First-principles data

Q: What does DFT (PBEsol) give for the point defect Ge_O (2-fold site) in benitoite-type BaSi4O9 (1 in 18) (remark: doubtful: two programs disagree under PBEsol)?
A: The ΔE_sub is 8.62 eV.

Q: What does MACE-MPA-0 (machine-learned potential) give for the point defect Hf_Ti (site 6 of 6) in Ti2CN (P3m1, trigonal) (1 in 24)?
A: The ΔE_sub is -0.08 eV.

Q: What does PET-OMAD-S (machine-learned potential) give for B substituting for Zn (site 3 of 5) in CdZn5S3Se3 (Cm) (1 in 15)?
A: The ΔE_sub is 2.17 eV.

Q: What does HSE06 hybrid DFT give for the point defect Ta_Ag in Ti2Ag (I4/mmm, tetragonal) (1 in 9)?
A: The ΔE_sub is 1.15 eV.

Q: What does DFT-LDA give for the point defect Sb_Se (6-fold site) in CsCuZrSe3 (Cmcm, orthorhombic) (1 in 18) (remark: doubtful: it includes the strain energy of another functional's geometry)?
A: The ΔE_sub is 2.34 eV.

Task: estimate the HSE06 hybrid DFT result for the point defect Se_P (site 3 of 7) in In4GaAl2P7 (Imm2, orthorhombic) (1 in 14) (remark: doubtful: it includes the strain energy of another functional's geometry).
Answer: ΔE_sub 0.66 eV

Task: estimate the r2SCAN meta-GGA result for the point defect Lu_Sc in ScSi2 (C2/c, monoclinic) (1 in 16).
Answer: ΔE_sub 0.11 eV

Q: What does r²SCAN+rVV10 give for the point defect Mn_Ti in Ti2PtCuAl2 (P-6m2, hexagonal) (1 in 16) (remark: doubtful: the cells may be in different spin or electronic states, so their differences needn't come from the stated change)?
A: The ΔE_sub is -0.12 eV.

Task: estimate the DFT (PBEsol) result for In substituting for Sn (site 1 of 3) in Sn3Ge13 (Cm) (1 in 6).
Answer: ΔE_sub 0.37 eV

Task: estimate the r²SCAN+D3(BJ) result for Nb substituting for Ti in Hf4TiS10 (P-3m1) (1 in 4) (remark: doubtful).
Answer: ΔE_sub 1.04 eV

Task: estimate the HSE06 hybrid DFT result for O substituting for N (site 2 of 2) in Ga7N2P3As2 (P1) (1 in 4).
Answer: ΔE_sub -1.73 eV

Task: estimate the PET-OMat-S (machine-learned potential) result for the point defect Mn_Cd (site 4 of 7) in Cd7SSe2Te4 (Cm, monoclinic) (1 in 14).
Answer: ΔE_sub 0.45 eV

Q: What does HSE06 hybrid DFT give for the point defect Zr_Ca (site 3 of 3) in 5H-CaAlSi (1 in 15)?
A: The ΔE_sub is 0.15 eV.

Q: What does r2SCAN meta-GGA give for In substituting for Sn (7-fold site) in Pt3Sn2 (Cmcm) (1 in 12)?
A: The ΔE_sub is 0.14 eV.

Task: estimate the DFT (PBEsol) result for the point defect Y_Sc (site 1 of 4) in Sc9ZrIn2 (P4/mmm, tetragonal) (1 in 18).
Answer: ΔE_sub 0.29 eV

Q: What does vdW-DF2 give for the point defect I_Te in VPt2Se4Te2 (C2/m, monoclinic) (1 in 6) (remark: doubtful: it includes the strain energy of another functional's geometry)?
A: The ΔE_sub is -0.37 eV.

Q: What does r2SCAN meta-GGA give for the point defect Ge_Ga (8-fold site) in La2YPt4Ga3 (C222, orthorhombic) (1 in 9) (remark: doubtful)?
A: The ΔE_sub is -0.10 eV.

Q: What does PET-OMat-S (machine-learned potential) give for a Re atom occupying a Sn lattice site in 4H-SnS2 (No. 186) (1 of 8 replaced) (remark: doubtful: it includes the strain energy of another functional's geometry)?
A: The ΔE_sub is 0.89 eV.

Q: What does HSE06 hybrid DFT give for the point defect As_Se in Ga2SSeTe (Cc, monoclinic) (1 in 6) (remark: doubtful: it includes the strain energy of another functional's geometry)?
A: The ΔE_sub is 2.01 eV.

Q: What does SevenNet-l3i5+D3(BJ) (machine-learned potential) give for Te substituting for S in CdI2-type SiS2 (P-3m1) (1 in 48)?
A: The ΔE_sub is 1.18 eV.

Task: estimate the PET-OMat-S+D3(BJ) (machine-learned potential) result for the point defect Si_C (site 2 of 2) in C3N (Cmmm, orthorhombic) (1 in 24).
Answer: ΔE_sub 4.24 eV

Q: What does HSE06 hybrid DFT give for the point defect Se_O in α-AgAlO2 (1 in 26) (remark: doubtful: it includes the strain energy of another functional's geometry)?
A: The ΔE_sub is 4.94 eV.

Q: What does r²SCAN+rVV10 give for the point defect In_Fe (15-fold site) in eta-Fe5Si3 (1 in 20)?
A: The ΔE_sub is 1.82 eV.

Q: What does vdW-DF-cx give for the point defect Ga_Cd in chalcopyrite CdSiAs2 (1 in 10) (remark: doubtful: it includes the strain energy of another functional's geometry)?
A: The ΔE_sub is 0.55 eV.